First-principles data

InCaF₆ (space group No. 225) by DFT-LDA => near-Fermi-level density of states (DOS, window half-width ≈ 0.2 eV) 1.531 states/eV per atom, C11 151.1 GPa, C12 18.57 GPa, C44 0.28 GPa
GaIn₃As₂Sb₂ (space group No. 38), +1% biaxial strain in the (010) plane by N12 => strain energy 1.689 meV/atom, direction-averaged in-plane stress σ_ip (positive for tension) 0.937 GPa